Calculated properties

Sn2Al2La (No. 69) by mBEEF => volume per atom 24.7 A^3/atom